Calculated properties

ordered Hf0.5Zr0.5O2 (space group Cmmm, No. 65), rhodium incorporated on the zirconium sublattice | HSE06 | E_ZPL (electron capture, initial charge 0) 3.64 eV | reorganisation energy λ for electron capture by a centre of charge 0 0.87 eV | mean phonon energy of the q → q − 1 electron-capture transition with q = 0 80 meV | lower bound on the Huang–Rhys factor S for electron capture in charge state 0 10.9 | classical barrier height Eb for radiationless electron capture at defect charge 0 2.20 eV | emission peak energy for radiative electron capture in charge state 0 2.77 eV
indium adatom on free-standing single-layer 1T-ZrS2 | rev-vdW-DF2 (remark: depends on the cell's size; not checked against measurements) | ΔHf (neutral, Δμ_In = 0, bulk In reference) -0.14 eV
Pb2ZrTiO6 (space group R3m), Ba on Pb's site, on the 3a site with 9 O neighbours at a mean 2.77 Å | HSE06 (remark: this charge state isn't settled) | Ba–O nearest-neighbour bond length for charge +4 2.70 Å | off-centre displacement of the Ba atom at charge +4 0.34 Å | Ba–O nearest-neighbour bond length for charge 0 2.77 Å | off-centre displacement of the Ba atom at charge 0 0.29 Å
antipolar orthorhombic (Pbca) Hf0.5Zr0.5O2 with La on 12.5% of the cation sites and compensating vacancies on 3.12% of the O sites, clamped to the polar phase's (111) plane at +2% biaxial strain, in its own lowest orientation, one quasi-random Hf14Zr14La4O62 cell | r2SCAN+rVV10 | volume per cation 35.40 Å³ | σin-plane, mean (+ tensile, − compressive) 5.8 GPa
C (space group Fd-3m, No. 227), beryllium-beryllium pair (Be_C–Be_C), charge +1, spin 1/2, about Cs symmetry, nucleus: C with 4 C at 1.54 Å, 2.45 Å from the atom with the most spin, mean of 2 alike | r2SCAN on HSE06 geometries (remark: in a test radical the isotropic part was over 25% off the all-electron value) | isotropic HFCC for ¹³C 15.1 MHz | dipolar ¹³C hyperfine coupling constant T (A∥ = a_iso + 2T) 4.39 MHz
thermal ALD of Al3Ta on Al-terminated Al3Ta(110) using TaCl5 and then Al(CH3)3, doses: 10 Pa for 2 s then 100 Pa for 10 s, with 5 s purges | a mean-field microkinetic model on optB88-vdW//rev-vdW-DF2 (worse than guessing on published processes) (remark: this model missed its lab check; saturation is unsure, as dense layers rebuild the surface; the cycles deposit an excess of the co-reactant's metal, with solid C favoured; the co-reactant alone keeps depositing its own metal; not yet steady) | net Al atom uptake per ALD cycle at 400 °C 1.9 atoms/nm² | net Ta atom uptake per ALD cycle at 400 °C 0.0082 atoms/nm²
the reaction Ti(CH3)Cl3* → Ti(CH2)Cl3* + H* on Al-terminated γ-TiAl(110) precovered with 8.8 H per nm², 1.37 nm² cell | harmonic transition-state theory on r2SCAN+rVV10//rev-vdW-DF2 (remark: the same calculation in rev-vdW-DF2 missed its lab check on clean surfaces' barriers; the slab's lower magnetic state isn't used; may be too fast, as any rise to the separated fragments isn't counted) | log10 of the reactive uptake coefficient at 300 °C, excluding site blocking by the layer 0.0
bare Ir(111) facet, reaction OMe* → O* + CH3* (ligand's decomposition on a metal; following MeOH → OMe* + H), surface supercell of 1.02 nm² | rev-vdW-DF2//r2SCAN+rVV10 (remark: not checked against measurements) | activation energy from the start of the reaction path 1.36 eV | reverse activation barrier Ea(rev) 1.54 eV
Ni(dmap) adsorbed on Ni/Si-terminated NiSi(111) precovered with 10.4 O per nm², 1.54 nm² cell, dmap: 1-dimethylamino-2-propoxide | RPBE//rev-vdW-DF2 (remark: the same calculation in rev-vdW-DF2 missed its lab check on clean surfaces; the surface itself rearranges; the layer rearranges into a lower form than its reference; the layer has a lower arrangement that the search missed; may include a further rebuilding of the surface; the clean surface's cell may differ in width; it binds differently on the clean surface) | ΔΔE_ads vs. clean surface (positive = weaker binding) 0.40 eV
4H-SiC, phosphorus-phosphorus pair (P_Si–P_C), hk pair with h on the C sublattice and k on the Si sublattice, net magnetic moment 1 μB when the charge is +1 and 0 μB when it is 0 | HISS (remark: one charge is never the lowest (negative U); from an extrapolated curve; such barriers missed their lab check, and real ones can be far lower) | classical electron trapping barrier from configuration-coordinate potential energy curves, defect charge +1 before capture 0.01 eV | Eb,p (classical, CC diagram, q = 0 before capture) 1.46 eV
Mo2C (space group Pbcn, No. 60), vanadium incorporated on the molybdenum sublattice, chemical-potential range limited by precipitation of the pure elements or by vacancies forming spontaneously, without other compounds as competing phases | RPBE on r2SCAN geometries (remark: not checked against measurements) | dissolution energy of V from bulk V (Mo-rich) -0.65 eV | dissolution energy of V from bulk V (C-rich) -0.92 eV
alpha-Al2O3 (space group R-3c), Ir on Al's site, charge +1, spin 1/2, about C3 symmetry, nucleus: O with 4 Al at 1.81 to 1.98 Å, 3.82 Å from the atom with the most spin, mean of 3 alike | r2SCAN on HSE06 geometries (remark: in a test radical the isotropic part was over 25% off the all-electron value) | ¹⁷O isotropic hyperfine coupling constant -1.79 MHz | uniaxial hyperfine constant b of the oxygen-17 nucleus (A∥ = a + 2b) -0.74 MHz
monoclinic ZrO2 (space group P21/c), N on O's site next to Sr on Zr's site, charge +2, spin 1/2, on the O site with 3 Zr at a mean 2.09 Å, about C1 symmetry, nucleus: N with 2 O at 1.34 to 1.36 Å and 2 Zr at 2.41 to 2.63 Å, part of the defect and with the most spin | HSE06 | ¹⁴N A-tensor eigenvalue of smallest magnitude 0.25 MHz | ¹⁴N principal hyperfine coupling constant (middle by magnitude) 1.80 MHz | principal ¹⁴N hyperfine coupling constant of largest magnitude 121 MHz | core-polarization contribution to the ¹⁴N isotropic hyperfine coupling constant -39.6 MHz
amorphous gallium-zinc oxide (1:2 Ga:Zn), Zn atom (bonded to 4 O; 3.18 Å from the defect) at interstitial H (charge -1; as H on metal; nearest metals Zn at 1.6 Å, Ga at 2.9 Å, Zn at 3.0 Å, Zn at 3.2 Å and Ga at 3.4 Å) | r2SCAN (remark: not checked against measurements; a learned potential made the glass; usually not the lowest form at this charge; without the cell's charged background, about 0.2 eV higher per unit of positive charge; with the core hole its sign may differ) | Zn 1s XPS binding energy shift (initial-state approximation) referenced to the mean of all Zn sites in the defect-free film -0.41 eV | change in the atom's initial-state Zn 1s binding energy on introducing the defect -0.28 eV
the reaction cyclo[C(CH2CH3)(SiI3)CHCHCHCH]* → cyclo[C(CH2CH3)(SiI2)CHCHCHCH]* + I* on Co/Si-terminated CoSi2(110) | harmonic transition-state theory on optB88-vdW//rev-vdW-DF2 (remark: the same calculation in rev-vdW-DF2 missed its lab check on barriers; further bonds break past the saddle) | log10 of the rate constant of the forward reaction in s⁻¹ at 200 °C 9.8 | log10 of the rate constant of the forward reaction in s⁻¹ at 300 °C 10.4 | log10 of the rate constant of the forward reaction in s⁻¹ at 400 °C 10.8 | log10 of the reverse rate constant in s⁻¹ at 300 °C, per site at unit coverages -2.5 | log10 γ at 300 °C, γ = reaction probability per gas-surface collision 0.0
α-quartz SiO2(0001), first with 9.7 F per nm², then with 5.6 HF per nm² adsorbed on top, removal of one surface atom as SiF4(g), cell area 1.44 nm² | RPBE//r2SCAN+rVV10 (remark: not checked against measurements; a rebuilt layer, which a real surface needn't reach; an upper bound) | lowest removal energy found among the sites, with any ligands supplied by the surface 0.15 eV
HCOOH* → HCO* + OH* on the Mo(321) surface with 1.2 PhEt nm⁻² preadsorbed, 1.67 nm² cell, PhEt: ethylbenzene | harmonic transition-state theory on optB88-vdW//rev-vdW-DF2 (remark: the same calculation in rev-vdW-DF2 missed its lab check on clean surfaces' barriers) | log10 of the rate constant of the forward reaction in s⁻¹ at 200 °C 11.2 | log10 of the rate constant of the forward reaction in s⁻¹ at 300 °C 11.5 | log10 of the rate constant of the forward reaction in s⁻¹ at 400 °C 11.7 | log10 of the reverse rate constant in s⁻¹ at 300 °C, per site at unit coverages -4.6
wurtzite AlN (space group P63mc), C on N's site next to S on N's site, charge +1, spin 1/2, about Cs symmetry, nucleus: Al with 3 N at 1.85 to 1.86 Å and 1 S at 2.21 Å, 3.15 Å from the atom with the most spin | r2SCAN on HSE06 geometries (remark: the isotropic part lacks core polarization) | isotropic ²⁷Al HFCC 6.25 MHz | b(²⁷Al) = (A∥ − A_iso)/2 0.58 MHz
Au (space group Fm-3m, No. 225), under uniaxial tension along [100], all other stress components relaxed | r2SCAN (remark: past the first instability in r2SCAN) | true tensile stress σ at ε = 7.5% 3.53 GPa
the aqueous equilibrium [Pd(C2H3O2)(H2O)3]⁺ ⇌ [Pd(C2H3O2)(OH)(H2O)2] + H⁺, ligand, in any protonation state: acetate | ωB97M-V/C-PCM//B3LYP-D4 with no outer waters and a literature proton hydration energy (remark: the same calculation in ωB97M-V/SMD missed its lab check) | pK_a at 25 °C -0.4
wurtzite GaN (space group P63mc), B on Ga's site next to interstitial Li, charge +1, Cs symmetry, local vibrational mode: the 9th highest of 9, in a phonon gap | r2SCAN (remark: its lab check passed, but had no case like this) | harmonic frequency 376 cm-1 | ω_harm (⁶Li substituted for ⁷Li at the defect Li) 379 cm-1 | ω_harm (defect B: ¹¹B → ¹⁰B) 379 cm-1
one Cl atom on suspended graphene containing a double vacancy with its 4 rim C atoms replaced by O | transition-state theory on RPBE-D3(0) on r2SCAN+rVV10 geometries (remark: not checked against measurements; bonds of the sheet break open; the atom probably desorbs more easily than it passes; rough, by a factor of ten or more; no tunnelling) | lg(k_cross/s⁻¹) for the barrier through the sheet (from the landing site, 25 °C) -26.7 | lg(k_cross/s⁻¹) for the barrier through the sheet (from the landing site, 400 °C) -5.1
hydrogen interstitial (H_i) in a-In-Ga-Mg-O with In:Ga:Mg = 1:1:1, structure 5, 154 atoms per cell | r2SCAN (remark: a learned potential made the glass; not checked against measurements; the RPA puts such levels lower in energy) | depth of the (+1/-1) level below the conduction band edge with each charge state at its most stable site and only the hydride counted at -1 -0.93 eV | (+1/-1) charge transition level below the conduction band minimum, between the most stable site of each charge state -0.67 eV
amorphous In2O3, mean spectrum of 8 random O atoms, defect-free, quenched sample 7, 1 eV broadening, energy scale calibrated to ZnO's measured peak | r2SCAN with a full core hole (remark: not checked against measurements; a learned potential made the glass) | σ_peak (O K-edge absorption, 1st of 2 peaks) 1.03 Mb | O K-edge absorption cross section at the 2nd of 2 peaks 0.74 Mb